Simulation summary

crystal	symmetry	functional	result
Au<sub>2</sub>Ca<sub>2</sub>AsP	C2/m	PET-OMat-S+D3(BJ) (machine-learned potential)	polycrystalline shear modulus in the Voigt-Reuss-Hill approximation 36.13 GPa; isotropic Young's modulus in the Voigt–Reuss–Hill (VRH) scheme 93.21 GPa; ω<sub>max</sub>(Γ) of the simulation cell 305.3 cm⁻¹; enthalpy of mixing ΔH<sub>mix</sub> from the P63mc end members CaAuAs and CaAuP 2.576 meV/atom; Poisson's ratio ν<sub>H</sub> in the Hill approximation 0.290; polycrystalline longitudinal sound velocity 3.987 km/s
SrV2O6	C2/m	MACE-MPA-0 (machine-learned potential)	polycrystalline shear modulus in the Voigt-Reuss-Hill approximation 14.65 GPa; isotropic Young's modulus in the Voigt–Reuss–Hill (VRH) scheme 40.38 GPa; Poisson's ratio ν<sub>H</sub> in the Hill approximation 0.378; polycrystalline longitudinal sound velocity 4.996 km/s; v<sub>t</sub> (polycrystal) 2.209 km/s; Debye temperature (elastic) 285.7 K
GaHg<sub>3</sub>Ba<sub>2</sub>	Pmm2	HSE	polycrystalline shear modulus in the Voigt-Reuss-Hill approximation 14.27 GPa; isotropic Young's modulus in the Voigt–Reuss–Hill (VRH) scheme 36.91 GPa; Poisson's ratio ν<sub>H</sub> in the Hill approximation 0.293; polycrystalline longitudinal sound velocity 2.421 km/s; v<sub>t</sub> (polycrystal) 1.310 km/s; Debye temperature (elastic) 137.9 K
Y4O4I3Br	Cm	rVV10	polycrystalline shear modulus in the Voigt-Reuss-Hill approximation 14.73 GPa; isotropic Young's modulus in the Voigt–Reuss–Hill (VRH) scheme 38.59 GPa; Poisson's ratio ν<sub>H</sub> in the Hill approximation 0.309